Computed values

According to PBEsol on HSE06 geometries, C substituting for O neighboring a vacancy on the O sublattice (C_O–V_O) in m-hafnium dioxide (charge +1, spin 1/2, on the O site with 4 Hf at a mean 2.20 Å and the O site with 3 Hf at a mean 2.08 Å, about C1 symmetry, nucleus: Hf with 5 O at 2.04 to 2.17 Å and 1 C at 2.16 Å, 2.16 Å from the atom with the most spin) (remark: this charge is never the stable one) has a Voronoi spin population of the atom of 0.025 electrons. At the PBEsol on HSE06 geometries level, Co in an interstitial position (Coᵢ) in diamond cubic elemental silicon (Fd3̄m) (charge +1, spin 1, about Td symmetry, nucleus: Si with 4 Si at 2.35 to 2.36 Å, 4.52 Å from the atom with the most spin, mean of 12 alike) shows a Voronoi spin population of the atom of 0.012 electrons. According to HSE, Ti in an interstitial position (Tiᵢ) in β-trisilicon tetranitride (P6₃/m) (charge +1, spin 3/2, about S6 symmetry, nucleus: Ti with 6 N at 2.43 Å, part of the defect and with the most spin) has a Voronoi spin population of the atom of 2.380 electrons, a s-projected spin magnetization within the atom's PAW sphere of 0.031 electrons, a p-orbital spin population in the atom's PAW sphere of 0.011 electrons and a d contribution to the site's PAW-sphere spin magnetisation of 2.006 electrons. According to DD-PBE0 on HSE06 geometries, F substituting for O neighboring a vacancy on the N sublattice (F_O–V_N) in sinoite (disilicon dinitride oxide) (charge -1, spin 1/2, about C1 symmetry, nucleus: Si with 1 F at 1.68 Å, 2 N at 1.82 Å and 1 Si at 2.51 Å, with the most spin) has a Voronoi spin population of the atom of 0.298 electrons. According to PBEsol on HSE06 geometries, F in an interstitial position neighboring F in an interstitial position (Fᵢ–Fᵢ) in α-quartz silicon(IV) oxide (P3₂21) (charge -1, spin 1/2, about C1 symmetry, nucleus: Si with 4 O at 1.60 to 1.66 Å, 1.66 Å from the atom with the most spin) (remark: this charge is never the stable one; HSE06, which gave the structure, may spread the hole too far) has a Voronoi spin population of the atom of 0.002 electrons. According to PBEsol on HSE06 geometries, an As-on-Ga antisite (As_Ga) in zinc-blende gallium monoarsenide (charge +1, spin 1/2, about Td symmetry, nucleus: Ga with 4 As at 2.45 to 2.46 Å, 6.13 Å from the atom with the most spin, mean of 12 alike) has a Voronoi spin population of the atom of 0.005 electrons. At the DD-PBE0 on HSE06 geometries level, interstitial C next to interstitial C in 4H-SiC (P63mc) (4H polytype, charge +1, spin 1/2, about Cs symmetry, nucleus: Si with 4 C at 1.81 to 1.86 Å, 2.68 Å from the atom with the most spin) shows a Voronoi spin population of the atom of 0.075 electrons. At the DD-PBE0 on HSE06 geometries level, La on Zr's site in HfZrO4 (Pc) (polar orthorhombic phase, Hf and Zr in alternate (001) planes, charge +1, spin 1, about C1 symmetry, nucleus: Hf with 7 O at 2.02 to 2.31 Å, 5.14 Å from the atom with the most spin) (remark: a lower, rearranged state exists; the defect's images may have set the spin's place) shows a Voronoi spin population of the atom of -0.011 electrons. According to r2SCAN on HSE06 geometries, an O interstitial (Oᵢ) in monoclinic indium gallium zinc oxide (P2/m) (Ga and Zn ordered in rows, charge +1, spin 1/2, about Cs symmetry, nucleus: O with 1 O at 1.31 Å, 1 Ga at 2.04 Å and 1 In at 2.31 Å, part of the defect and with the most spin) (remark: the state is in doubt) has a Voronoi spin population of the atom of 0.444 electrons. According to PBEsol on HSE06 geometries, the divacancy (V_Ge–V_Ge) in diamond-cubic germanium (Fd3̄m) (at the measured lattice, charge -2, spin 1, about C2h symmetry, nucleus: Ge with 3 Ge at 2.49 to 2.51 Å, 3.35 Å from the atom with the most spin, mean of 2 alike) (remark: the ground state is unsure; probably depends on the cell's size) has a Voronoi spin population of the atom of 0.051 electrons.